DFT results

H2Cd2SO6 in C2/c by r²SCAN+D3(BJ)-ATM -> calculated largest spacing between adjacent energy levels near the Fermi level 3.399 eV, calculated E_gap (HOMO-LUMO) 3.399 eV
MgCdSSe in Pm by HLE17 -> calculated largest spacing between adjacent energy levels near the Fermi level 2.497 eV, calculated E_gap (HOMO-LUMO) 2.497 eV